At the GGA-PBEsol level, ZrAlSb2 in Amm2, No. 38 shows a room-temperature resistivity of 19.0 uOhm cm.